Simulation summary

BEEF-vdW on rescaled rev-vdW-DF2 geometries predicts that substitutional F at the Co site 1.9 Å below the Co/Si-terminated CoSi2(110) surface (off-site relaxation of F) (remark: the same calculation in rev-vdW-DF2 missed its lab check on pure metals; metastable, as the impurity lies over 1 eV lower away from the site) has a ΔE_sub for μ(F) = E(HF gas) − ½ E(H2 gas) and μ(Co) = E(FM solid Co) of 2.61 eV and an E_segr from a like site at 3.8 Å depth to this site (negative if exothermic) of 0.08 eV.